First-principles data

| compound | symmetry | theory | remark | enthalpy of mixing ΔH_mix from the P3m1 end members HgSnSe and CdSnSe [meV atom⁻¹] |
|---|---|---|---|---|
| CdHgSe2Sn2 | Pm, no. 6 | DFT-LDA | doubtful: it includes the strain energy of another functional's geometry | 1.360 |